{"formula": "rutile GeO2", "sg": "P42/mnm", "case": "vacancy on O's site, neutral, 1e20 defects/cm³", "xc": "HSE06 (partly with r2SCAN force constants) + T-matrix and Boltzmann transport", "remark": "the same calculation in r2SCAN missed its lab check; a lower structure may have been missed; this charge state may not be the stable one", "mean defect-induced phonon scattering rate at 1.5 THz [ns⁻¹]": 1.3, "mean defect-induced phonon scattering rate at 2 THz [ns⁻¹]": 5.7, "mean defect-induced phonon scattering rate at 3 THz [ns⁻¹]": 150, "mean defect-induced phonon scattering rate at 4 THz [ns⁻¹]": 88, "mean defect-induced phonon scattering rate at 6 THz [ns⁻¹]": 62, "mean defect-induced phonon scattering rate at 8 THz [ns⁻¹]": 58}
{"formula": "substitutional Y on the B site (Y_B) in freestanding monolayer h-BN", "xc": "rev-vdW-DF2", "remark": "depends on the cell's size; not checked against measurements", "neutral-defect formation energy vs. hcp Y and α-B [eV]": 2.69}
{"formula": "combined HF and H3O⁺ cleavage of the Si-O bond of Si(C2H5)(CH3)2-OSiH3, a cluster model of a silylated oxide or low-k film, in water", "case": "extra explicit H2O: 3, etchant: 1 mol/L, preassociated, pathway: direct, no adduct", "xc": "ωB97M-V/SMD//B3LYP-D4", "remark": "this method missed its lab check", "electronic part (gas phase) of the Gibbs activation barrier at 25 °C [kJ mol⁻¹]": -29.2, "continuum solvation term of the activation Gibbs energy ΔG‡ at 25 °C [kJ mol⁻¹]": 48.2, "contribution of the zero-point energy change to the free energy of activation at 25 °C [kJ mol⁻¹]": 6.4, "thermal enthalpy contribution to ΔG‡ at 25 °C [kJ mol⁻¹]": 1.5, "−TΔS‡ at 25 °C [kJ mol⁻¹]": 52.5}
{"formula": "fluorinated anatase TiO2(101), with 5.2 terminal F and 5.2 bridging F per nm²", "case": "1.16 nm² surface cell", "xc": "HSE06//r2SCAN+rVV10", "energy of the highest occupied electronic state in the slab's upper half, with the vacuum level at zero [eV]": -10.49, "CBM of the slab's upper half vs. vacuum [eV]": -6.50}